{"compound": "monoclinic ZrO2", "system": "(1 1 0) face, 7.3 Å film", "method": "optB88-vdW", "electron affinity [eV]": 2.4, "expt.": "ZrO2 (phase not stated): electron affinity = 2.07 eV"}